DFT results

Formula, Space group, System, Theory, Result
CaGa₄O₇, C2/c, "interstitial Ca diffusion, ion charge: 2, path: the easiest", HSE06 on a learned potential's paths, E_mig 0.87 eV
La₃SbO₃(102̄) surface, C2/m, "terminated by 2 O over LaO, from the bulk band edges", HSE06, ionisation energy 3.09 eV
Fe₇Co(001) surface, Immm, terminated by 2 Fe over 2 Fe and 2 Fe, r²SCAN, WF 4.91 eV
Cu₃Sn(112) surface, I4/mmm, terminated by Cu₃Sn over Cu₃Sn, r²SCAN, surface energy σ 0.81 J m-2